DFT results

VPd3Cu2 [P4/mmm], (101) surface, 13.2 Å film | r²SCAN | average nearest-neighbor distance: 2.565 Å | vertical distance between the film's topmost and bottommost nuclei: 12.35 Å | minimum nearest-neighbour distance: 2.441 Å
Zr4RuN2 [Cmcm] | MS-B86bl | mean density of states in a window of roughly ±0.4 eV centred on E_F: 0.479 states/eV per atom
BiSeO [I4/mmm], P incorporated on the Se sublattice, 1 out of 10 | r2SCAN+D4 | net spin magnetization integrated over the cell: 1 μ_B | maximum local spin moment: 0.185 μ_B
Mo3WPt8 [C2/m] | GGA-PBEsol | average volume per atom: 14.9 Å^3/atom
Ni2SbTe3 [P-3m1], Ga incorporated on the Ni sublattice (next to 6 Te), 1 out of 12 | GGA-PBEsol | mean density of states in a window of roughly ±0.4 eV centred on E_F: 0.514 states/eV per atom
MgCr5S8 [I-4m2], neutral Cr vacancy (6-fold site), 28-atom cell | r²SCAN | mean density of states in a window of roughly ±0.4 eV centred on E_F: 0.254 states/eV per atom | spin polarization near E_F: 98.79 % | net spin magnetization integrated over the cell: 26 μ_B | maximum local spin moment: 3.104 μ_B
LiRhSe2 [P-3m1], neutral Rh interstitial, 36-atom cell, from the pure elements | HSE (remark: doubtful: it includes the strain energy of another functional's geometry) | energy of formation: 2.24 eV
Fe9Co2Pt [P4/mmm], neutral Fe vacancy (next to 4 Co and 10 Fe), 24-atom cell, from the pure elements | SCAN+rVV10 (remark: doubtful: it includes the strain energy of another functional's geometry) | energy of formation: 2.87 eV
LaTa2Ru3 [P4/mmm] | HSEsol+SOC | mean density of states in a window of roughly ±0.2 eV centred on E_F: 0.548 states/eV per atom
MgTi4S8 [R-3m], Se incorporated on the S sublattice (4-fold site), 12.5% Se-doped | HSE | mean density of states in a window of roughly ±0.4 eV centred on E_F: 0.352 states/eV per atom
LiCaGaF6 [P312], (11-20)-oriented surface, 10.2-Å-thick slab | HSE | theoretical bandgap energy: 7.57 eV
WMo3S2Te6 [Cm], neutral Te vacancy defect (site 3 of 6), 24-site supercell, all Δμ = 0 relative to the elemental phases | GGA-PBEsol (remark: doubtful: it includes the strain energy of another functional's geometry) | energy of formation: 2.90 eV
Zr2AgIn [P4/mmm], (1 1 0)-oriented surface, 8.8-Å-thick slab | HLE17 (remark: doubtful) | mean density of states in a window of roughly ±0.2 eV centred on E_F: 1.369 states/eV per atom
La2Pd4ZnHg3 [C222] | r²SCAN | mean density of states in a window of roughly ±0.4 eV centred on E_F: 0.499 states/eV per atom | excess enthalpy over a mechanical mixture of I4/mmm LaPd2Zn2 and I4/mmm LaPd2Hg2: 2.842 meV atom⁻¹
BaAuZnIn [R3m], (11-20) surface, 11.4 Å film | PET-MAD-S 1.6 (machine-learned potential) | surface energy σ: 0.71 J/m²
Y4ScSe4 [I4/m] | SCAN+rVV10 (remark: doubtful: it includes the strain energy of another functional's geometry) | E_f: -1.71 eV atom⁻¹
Y3InN2 [P6_3/mmc], Hf incorporated on the Y sublattice (6-fold site), 1 out of 18 | r²SCAN (remark: doubtful) | mean density of states in a window of roughly ±0.4 eV centred on E_F: 0.341 states/eV per atom
PdPt3Te5Se3 [R3] | HSE | theoretical bandgap energy: 0.00 eV
MgCo2AsP [Fmm2] | MACE-MPA-0 (machine-learned potential) | average volume per atom: 13.9 Å^3/atom
SrY2S3 [P-3m1], (11-20) surface, 4.0 Å film | HSE | theoretical bandgap energy: 0.00 eV
Au3Cu2, (001)-cut slab, thickness ≈ 13 Å, indexed as {111} in the underlying tetragonal cell | vdW-DF3-opt2 (remark: doubtful) | mean density of states in a window of roughly ±0.2 eV centred on E_F: 0.309 states/eV per atom
NaTl3Br4 [Cmmm], neutral Tl vacancy defect (site 1 of 2), 32-site supercell, all Δμ = 0 relative to the elemental phases | GGA-PBEsol | energy of formation: 1.40 eV
In4Ga3As7 [P1], neutral As vacancy defect (site 2 of 7), 28-site supercell, all Δμ = 0 relative to the elemental phases | LDA (remark: doubtful: it includes the strain energy of another functional's geometry) | energy of formation: 2.88 eV
Cs3RbK2Sb2 [P3m1] | PET-MAD-S 1.6+D3(BJ) (machine-learned potential) | E_f: -0.57 eV atom⁻¹
InAl2BP4 [Pm], Sn incorporated on the P sublattice (site 4 of 4), 1 out of 16 | r²SCAN (remark: doubtful) | net spin magnetization integrated over the cell: 0.500 μ_B | maximum local spin moment: 0.078 μ_B
Mn5Al [Cmmm], (1 0 0)-oriented surface, 5.8-Å-thick slab | GGA-PBEsol (remark: doubtful) | average nearest-neighbor distance: 2.369 Å | vertical distance between the film's topmost and bottommost nuclei: 4.513 Å | minimum nearest-neighbour distance: 2.288 Å
Sc7Ge2Te2 [Imm2], neutral Ge interstitial, 33-site supercell, all Δμ = 0 relative to the elemental phases | PET-OMat-S (machine-learned potential) | energy of formation: -0.13 eV
V2CdCl6 [C2/m], Ti incorporated on the vanadium sublattice, 1 out of 6 | r2SCAN+rVV10 (remark: not the ground state) | theoretical largest energy gap near the Fermi level: 1.080 eV | theoretical energy gap between occupied and unoccupied states: 1.080 eV
Ti2PSe2 [R-3m], sheet, 1 layer | PET-MAD-S 1.6 (machine-learned potential) (remark: doubtful: it includes the strain energy of another functional's geometry) | E_f: -1.30 eV atom⁻¹
Li4Ca2MgSi2N6 [C2/m], Pb incorporated on the Li sublattice, 1 out of 12 | HSE | theoretical largest energy gap near the Fermi level: 1.070 eV | theoretical energy gap between occupied and unoccupied states: 1.070 eV | net spin magnetization integrated over the cell: 1 μ_B | maximum local spin moment: 0.135 μ_B
MnCo5Zn2 [I4/mmm], (1 0 0)-oriented surface, 6.0-Å-thick slab | GGA-PBEsol | WF: 4.97 eV
Pt2Ni2GeTi [P4mm] | r²SCAN | theoretical bandgap energy: 0.00 eV